Calculated properties

a free-standing (001) slab of monoclinic (P21/c) Hf<sub>0.5</sub>Zr<sub>0.5</sub>O<sub>2</sub> with 6 cation layers (Hf and Zr planes in alternation, 2×1 cell, bare slab, 2 Nd substituted for Hf and 1 O vacancy per 53 Å² cell, dopants in the next-to-surface cation layer of the pre-doping lower-vacuum-level face) was studied in r2SCAN+rVV10 (remark: not checked against measurements; the doped film is only metastable; includes a move of the O vacancy to the surface), where its mean Nd ECoN equals 6.7, its mean Nd bond distance equals 2.406 angstrom, its ⟨q<sub>Bader</sub>⟩ of Nd equals 2.15 e, its distance between the two closest Nd atoms equals 3.55 angstrom, its separation of the closest Nd–V_O pair equals 3.56 angstrom and its mean Δ(bond vector) far from dopants equals 0.05 angstrom.